First-principles data

r2SCAN meta-GGA predicts that the (0001) Co1 Ge1 Mn1 surface (space group No. 156) (top layer Ge, then Co, Mn and Ge and, on the other side, top layer Mn, then Co) has a surface energy γ̄ (mean of top and bottom surfaces) of 1.32 J m⁻² and an average isotropic surface stress (positive = tensile) of 0.0 N/m.

r2SCAN meta-GGA predicts that the (101) surface of Zr3Sb (space group I-4) (ending in ZrSb over Zr and, on the other side, ending in Sb over Zr) has a surface energy γ̄ (mean of top and bottom surfaces) of 1.60 J m⁻² and an average isotropic surface stress (positive = tensile) of 2.1 N/m.

r2SCAN meta-GGA gives the (001) D023 hafnium trialuminide surface (space group No. 139) (top layer Al, then Hf and, on the other side, top layer 2 Al, then Al) a surface energy γ̄ (mean of top and bottom surfaces) of 1.75 J m⁻² and an average isotropic surface stress (positive = tensile) of 0.2 N/m.

r2SCAN meta-GGA predicts that the (001) surface of Y5PdAl4 (space group P4/mmm) (ending in Y over Al, Y, Al, Y and Pd and, on the other side, ending in Al over Y, Al, Y and Pd) has a surface energy γ̄ (mean of top and bottom surfaces) of 1.45 J m⁻² and an average isotropic surface stress (positive = tensile) of 1.2 N/m.

r2SCAN meta-GGA predicts that the (0001) surface of Mn2Ge (space group P63/mmc) (ending in MnGe over Mn and, on the other side, ending in Mn over MnGe and Mn) has a surface energy γ̄ (mean of top and bottom surfaces) of 1.25 J m⁻² and an average isotropic surface stress (positive = tensile) of 0.8 N/m.

r2SCAN meta-GGA predicts that the (110) surface of La4MgIr (space group F-43m) (ending in La6Mg2Ir2 over Mg and, on the other side, ending in Mg over 5 La) has a surface energy γ̄ (mean of top and bottom surfaces) of 0.87 J m⁻² and an average isotropic surface stress (positive = tensile) of 0.6 N/m.

r2SCAN meta-GGA predicts that the (001) Ga1 Si3 Sr2 surface (space group No. 25) (top layer Ga, then Si and, on the other side, top layer Sr, then Si, Si, Sr and Si) has a surface energy γ̄ (mean of top and bottom surfaces) of 0.90 J m⁻² and an average isotropic surface stress (positive = tensile) of 1.4 N/m.

r2SCAN meta-GGA predicts that the (110) surface of YHf2Sn (space group Cmcm) (ending in Hf over Hf and Y and, on the other side, ending in Y over Sn) has a surface energy γ̄ (mean of top and bottom surfaces) of 1.78 J m⁻² and an average isotropic surface stress (positive = tensile) of 1.1 N/m.

r2SCAN meta-GGA gives the (10-11) C2 Ga1 V3 surface (space group No. 194) (top layer Ga (out of GaC), then V, V, C (out of GaC), V, C, GaC and V and, on the other side, top layer V, then C, Ga (out of GaC), V, V, V, C (out of GaC) and C) a surface energy γ̄ (mean of top and bottom surfaces) of 2.23 J m⁻² and an average isotropic surface stress (positive = tensile) of 2.7 N/m.

r2SCAN meta-GGA predicts that the (110) Ge1 P4 Sn1 Zn2 surface (space group No. 82) (top layer P, then ZnGe and, on the other side, top layer ZnSnP2, then P) has a surface energy γ̄ (mean of top and bottom surfaces) of 0.85 J m⁻², an E_CBM − ESS (lowest unoccupied surface state) of 0.67 eV and an average isotropic surface stress (positive = tensile) of 0.6 N/m.

r2SCAN meta-GGA gives the (101) B12 Mg1 Si2 surface (space group No. 62) (top layer B, then SiB3 and, on the other side, top layer B, then SiB3, Mg, 2 B, 2 B, B, SiB3, Mg, 3 B, Si, B, 2 B, 2 B, 3 B and Si) a surface energy γ̄ (mean of top and bottom surfaces) of 2.88 J m⁻² and an average isotropic surface stress (positive = tensile) of 0.4 N/m.

r2SCAN meta-GGA predicts that the (0001) Al3 La2 Rh1 surface (space group No. 194) (top layer Rh, then La and, on the other side, top layer La, then 3 Al) has a surface energy γ̄ (mean of top and bottom surfaces) of 1.38 J m⁻² and an average isotropic surface stress (positive = tensile) of 2.7 N/m.